Calculated properties

r²SCAN+rVV10 run on Sr4Ni11O25 (space group P-1) finished: density = 5.14 g/cm³, energy above competing phases = 29 meV/atom, cohesive energy = 4.80 eV/atom
r2SCAN meta-GGA run on BeB2C2 (space group Pmc2_1) finished: net magnetic moment = 0.0 μB per atom
r2SCAN meta-GGA run on ScMnCo2 (space group Fm-3m) finished: net magnetic moment = 1.1 μB per atom
r²SCAN+rVV10 run on CaAgAs (space group P-62m) finished: computed band gap = 0.0 eV
r2SCAN meta-GGA run on ScRh2Sn (space group Fm-3m) finished: formation energy = -0.9 eV per atom
HSE06 hybrid DFT run on mercury monoxide (space group Cmcm) finished: computed band gap = 3.0 eV [observed: HgO (Pnma): band gap = 2.21 eV (300 K)]
r²SCAN+rVV10 run on magnesium tellurite (space group P6_322) finished: shear modulus = 28 GPa, Young's modulus = 67 GPa
r2SCAN meta-GGA run on rhodium orthovanadate (space group P2_12_12) finished: net magnetic moment = 0.0 μB per atom
r²SCAN+rVV10 run on FrIF (space group I4/mmm) finished: volume = 35 Å³ per atom
r²SCAN+rVV10 run on BaAuSb (space group P6_3/mmc) finished: formation energy = -1.1 eV per atom
PBE force theorem, Monte Carlo run on BaMn2N2 (space group I4/mmm), transition: Néel finished: Néel temperature by the force theorem = 905 K
r²SCAN linear response, Monte Carlo run on K2CoFe2O6 (space group C222) finished: Néel temperature by linear response = 1312 K
r2SCAN meta-GGA run on wolframite-type MgMoO4 (space group P2/c) finished: net magnetic moment = 0.0 μB per atom
r2SCAN meta-GGA run on Cr5Mn2Fe (space group P4/mmm) finished: volume = 13 Å³ per atom
GGA-PBE run on Fe2H (space group Pnnm) finished: density = 7.78 g/cm³, energy above competing phases = 76 meV/atom, cohesive energy = 3.96 eV/atom, states at Fermi level = 0.81 per eV per atom
r²SCAN+U run on sodium ferrate(VI) (space group Cmcm) finished: net magnetic moment = 0.0 μB per atom
a study of an altermagnet's splitting in HSE06 (with r²SCAN's k-mesh correction) run on RbAgCuF6 (space group C2/c) (remark: from a coarse k-mesh) finished: mean altermagnetic splitting in HSE06 = 0.030 eV
GGA-PBE run on CsCr5Te2Se6 (space group C2/m) finished: computed least direct gap = 0.47 eV
r2SCAN meta-GGA run on MnFe2Al5 (space group I4/mmm) finished: formation energy = -0.2 eV per atom
r²SCAN+rVV10 run on caesium lead triiodide (space group R-3) finished: computed least direct gap = 3.60 eV
GGA-PBE run on La4Pb2I (space group I-42d) finished: volume = 34 Å³ per atom
GGA-PBE run on Ho3Cu3Bi4 (space group I-43d) (remark: 4f moments left out) finished: net magnetic moment = 0.0 μB per atom
r²SCAN+rVV10 run on Bi2ZnB2O7 (space group P-421m) finished: formation energy = -2.0 eV per atom
r²SCAN+U run on CoIn2CrO6 (space group P2_1/c) finished: density = 7.11 g/cm³, energy above competing phases = 73 meV/atom